Simulation summary

DFT (PBE) run on In2Sb2Se3Te3, freestanding sheet (remark: doubtful) finished: ionization energy = 5.18 eV
DFT (PBE) run on C3Hf2TaW (R3m, No. 160), niobium substituting for tantalum, 1 in 4 finished: cell length a = 3.186 Å, length of lattice vector c = 30.80 Å, doped-site bond distance d_avg, averaged over the 6 nearest neighbours = 2.249 Å, relative change in volume per atom = 0.065 %
PW91 run on B1 aluminium nitride, carbon substituting for nitrogen, 1 in 16 (remark: doubtful) finished: net magnetic moment of the simulation cell (spin only) = 0.343 μB, maximum spin magnetic moment on a single atom = 0.113 μB
HSE06@PBE run on Li16Nb2N8O (R-3), neutral N interstitial, 27-atom cell finished: theoretical occupied-unoccupied gap = 1.945 eV, net magnetic moment of the simulation cell (spin only) = 1 μB, maximum spin magnetic moment on a single atom = 0.166 μB